Calculated properties

Q: What does MACE-MPA-0 (machine-learned potential) give for Mg3Zn2CdSe6 (space group P31m, #157)?
A: The compression modulus is 47 GPa.

Measurements on NaCl (Fm-3m) find a band gap of 8.5 eV (NaCl structure, approximate value).
Q: What does HSE06@PBE give for NaCl?
A: The calculated VBM–CBM gap is 6.28 eV.

Q: What does PBE give for In4Ga3As7 (space group R3m, #160) (R3m-ordered, unlike-pair fraction 29%)?
A: The V/N is 27.1 A^3/atom.

Task: estimate the PET-OMat-S (machine-learned potential) result for GaAlBP3 (space group C2221) (+4.5% shear strain between [010] and [001]).
Answer: strain-induced change in total energy 8.769 meV per atom and shear stress 3.606 GPa

In the lab, RbO (Immm) shows a density of 3.8 g/cm³.
Task: estimate the r2SCAN result for RbO (space group Fm-3m, #225).
Answer: density ρ 3.689 g/cm3, mean nearest-neighbour (NN) spacing 2.837 Å, unit-cell edge length a 5.674 Å and shortest Rb nearest-neighbor distance 2.837 Å

Q: What does LDA give for GaBPAs (space group P3m1, #156) ((0001) biaxial strain, ε = -0.8%)?
A: The V/N is 16.2 A^3/atom.

Q: What does MS2 give for γ-TiAl (space group P4/mmm, #123) (remark: without LO-TO splitting)?
A: The ω_max(Γ) is 307 1/cm.

Task: estimate the PBEsol result for GeC3O8 (space group C2, #5).
Answer: calculated Eg^dir 3.942 eV

Q: What does LDA give for TaSiC2 (space group P3m1, #156)?
A: The density of electronic states g(E) within roughly 0.4 eV on either side of the Fermi level is 0.371 states/eV per atom.

Q: What does PBE give for Ca2ScNbO6 (space group I4/m)?
A: The V/N is 12.6 A^3/atom.

Task: estimate the PBEsol result for CoAuSn2 (space group P-3m1, #164).
Answer: density of electronic states g(E) within roughly 0.2 eV on either side of the Fermi level 0.554 states/eV per atom and average electron speed at the Fermi level 6.164 10⁵ m/s

Task: estimate the rigid-ion Morse (force field) result for GeSi3O8 (space group C2, #5) (under uniaxial strain of -1.6% in the [100] direction).
Answer: V/N 14.2 A^3/atom